First-principles data

Q: What does BLYP give for tungstic oxide [#113] (+1.2% equibiaxial strain in (001)) (remark: doubtful)?
A: The CBM effective mass is 0.41 m_0.
In experiments on unstrained WO3 (P21/c), the electron mass is 0.9 m_e (298 K, approximate value).

Q: What does GGA-PBE give for Li₂PdSe₂ [#71]?
A: The CBM effective mass is 0.28 m_0.